Calculated properties

* gaseous NbCl2, name: niobium dichloride: CCSD(T)//ωB97X-D3(BJ) (remark: not checked against measurements) vertical ionisation energy (VIE) 8.41 eV, AIE 8.13 eV, vertical electron affinity (VEA) 1.32 eV
* gaseous MoO2H, name: hydridodioxomolybdenum: ωB97M-V//ωB97X-D3(BJ) (remark: not checked against measurements) vertical ionisation energy (VIE) 9.33 eV, vertical electron affinity (VEA) 1.79 eV, adiabatic electron affinity (EA_a) 2.33 eV, anion vertical electron detachment energy (VEDE) 2.93 eV
* gaseous GeHF2, name: difluorogermyl radical: ωB97M-V//ωB97X-D3(BJ) (remark: not checked against measurements) vertical ionisation energy (VIE) 10.19 eV, AIE 8.96 eV, vertical electron affinity (VEA) 1.96 eV, adiabatic electron affinity (EA_a) 2.66 eV, anion vertical electron detachment energy (VEDE) 3.10 eV
* gaseous TiOI, name: iodooxotitanium: CCSD(T)//ωB97X-D3(BJ) (remark: not checked against measurements; a large triples correction) vertical ionisation energy (VIE) 8.12 eV
* gaseous Mg(NMe2)(OH), name: (dimethylamido)(hydroxo)magnesium: r2SCAN-D4//ωB97X-D3(BJ) (remark: not checked against measurements) vertical ionisation energy (VIE) 7.35 eV, adiabatic electron affinity (EA_a) 0.57 eV, anion vertical electron detachment energy (VEDE) 1.14 eV
* gaseous SiF2Cl, name: chlorodifluorosilyl radical: CCSD(T)//ωB97X-D3(BJ) (remark: not checked against measurements) vertical ionisation energy (VIE) 10.00 eV, vertical electron affinity (VEA) 1.72 eV, anion vertical electron detachment energy (VEDE) 3.53 eV
* gaseous SbHBr, name: bromohydridoantimony: CCSD(T)//ωB97X-D3(BJ) (remark: not checked against measurements) vertical ionisation energy (VIE) 8.30 eV, AIE 8.28 eV, vertical electron affinity (VEA) 1.56 eV, adiabatic electron affinity (EA_a) 1.72 eV, anion vertical electron detachment energy (VEDE) 1.75 eV
* gaseous BCl3, name: boron trichloride: r2SCAN-D4//ωB97X-D3(BJ) (remark: this method's mean absolute error is over its lab check's limit) vertical ionisation energy (VIE) 11.04 eV
* gaseous Cp, name: cyclopentadienyl radical: PBE0-D3(BJ)//ωB97X-D3(BJ) (remark: not checked against measurements) vertical ionisation energy (VIE) 8.37 eV, vertical electron affinity (VEA) 1.55 eV, anion vertical electron detachment energy (VEDE) 1.92 eV
* gaseous O2, name: oxygen: ωB97M-V//ωB97X-D3(BJ) (remark: not checked against measurements; unsure, as CCSD(T) disagrees) vertical ionisation energy (VIE) 12.68 eV
* gaseous LaBr3, name: lanthanum tribromide: ωB97M-V//ωB97X-D3(BJ) vertical ionisation energy (VIE) 10.49 eV
* gaseous IrBr(CO)3, name: bromotricarbonyliridium: CCSD(T)//ωB97X-D3(BJ) (remark: not checked against measurements) vertical ionisation energy (VIE) 9.16 eV, AIE 8.98 eV, vertical electron affinity (VEA) 1.25 eV, adiabatic electron affinity (EA_a) 1.57 eV, anion vertical electron detachment energy (VEDE) 1.97 eV
* gaseous TeH(OSiMe3), name: hydrido(trimethylsiloxo)tellurium: PBE0-D3(BJ)//ωB97X-D3(BJ) (remark: not checked against measurements) vertical ionisation energy (VIE) 8.25 eV, AIE 7.89 eV, adiabatic electron affinity (EA_a) 1.09 eV, anion vertical electron detachment energy (VEDE) 2.36 eV
* gaseous Ni(EtCp), name: (ethylcyclopentadienyl)nickel: PBE0-D3(BJ)//ωB97X-D3(BJ) vertical ionisation energy (VIE) 6.48 eV
* gaseous GaHMe2, name: hydridodimethylgallium: B2GP-PLYP-D3(BJ)//ωB97X-D3(BJ) vertical ionisation energy (VIE) 9.84 eV
* gaseous Pd(PF3)2, name: bis(trifluorophosphine)palladium: PBE0-D3(BJ)//ωB97X-D3(BJ) (remark: not checked against measurements) vertical ionisation energy (VIE) 9.20 eV, AIE 8.36 eV, vertical electron affinity (VEA) 0.52 eV, adiabatic electron affinity (EA_a) 0.83 eV, anion vertical electron detachment energy (VEDE) 1.14 eV